Calculations on the reaction GeH2Cl2(g) + e⁻ → GeH2Cl⁺(g) + Cl⁻(g) + e⁻ with CCSD(T)//ωB97X-D3(BJ) (remark: not checked against measurements) yield an E_th (thermochemical, 0 K) of 8.53 eV.